At the BEEF-vdW level, a Ti(Cu) center in orthorhombic copper germanium selenide (1 in 10) shows a near-Fermi-level density of states (DOS, window half-width ≈ 0.4 eV) of 0.252 states/eV per atom, a near-EF spin polarization of 23.02 %, a total spin moment per cell of 1.477 μ_B and a largest on-site spin moment of 1.041 μ_B. According to HISS, a neutral Zn(Ti) center in TiCu3Zn4 (P4/mmm) (32-atom cell) has a near-Fermi-level density of states (DOS, window half-width ≈ 0.4 eV) of 0.291 states/eV per atom. At the hybrid DFT (HSE06) level, an O(C) center (site 3 of 3) in Zr2Ta3C5 (R-3m) (20% O) shows a near-Fermi-level density of states (DOS, window half-width ≈ 0.4 eV) of 0.320 states/eV per atom. According to rVV10, HfPt3Se5Te3 (P3m1) has a near-Fermi-level density of states (DOS, window half-width ≈ 0.4 eV) of 0.343 states/eV per atom. According to DFT (PBEsol), a neutral Si vacancy in Fe6BSi2 (P31m) (27-atom cell) has a near-Fermi-level density of states (DOS, window half-width ≈ 0.4 eV) of 0.730 states/eV per atom, a near-EF spin polarization of -22.87 %, a total spin moment per cell of 35.55 μ_B and a largest on-site spin moment of 2.253 μ_B. At the HSE06+D3(BJ) level, a Cl(Se) center (site 2 of 3) in Hf4S3Se3Te2 (Cm) (1 in 6) shows a near-Fermi-level density of states (DOS, window half-width ≈ 0.4 eV) of 0.218 states/eV per atom. At the DFT (r2SCAN) level, cobalt chromate (Cmcm) shows a near-Fermi-level density of states (DOS, window half-width ≈ 0.4 eV) of 0.266 states/eV per atom, a near-EF spin polarization of 97.25 % and a largest on-site spin moment of 0.833 μ_B. According to DFT (r2SCAN), a neutral Ru(Zr) center (14-fold site) in Zr6RuTe2 (P31m) (27-atom cell) has a near-Fermi-level density of states (DOS, window half-width ≈ 0.4 eV) of 0.699 states/eV per atom.